Simulation summary

We ran VASP (RPBE) on Pt3Ge on Re/Ru(0001) at 250 °C and −1.5% strain and found that its min. ΔEex with the 2nd layer is 1.45 eV, its adsorption energy of CO is -0.700 eV, its stretching frequency ν(M–CO) at the on-top site is 456 1/cm and its ν_C–O (on-top CO) is 2072 1/cm.